Simulation summary

| Crystal | Case | Method | Remark | ¹⁷O quadrupole coupling C_Q (eQV_zz/h) [MHz] | EFG asymmetry parameter η |
|---|---|---|---|---|---|
| reduced-density amorphous InGaZnO4 (ρ = 5.24 g cm⁻³) | O atom (bonded to 2 In and 2 Zn; 3.58 Å from the defect) at an O vacancy holding two H (charge +2; as one H on metal and a hydroxyl; the missing O was bonded to 1 In, 1 Ga and 1 Zn; nearest metals Ga at 1.6 Å, Zn at 2.0 Å, Zn at 3.0 Å, In at 3.0 Å and In at 3.6 Å) | r2SCAN meta-GGA | such values missed their lab check; a learned potential made the glass; the sign means little, as η is near 1 | 2.84 | 0.93 |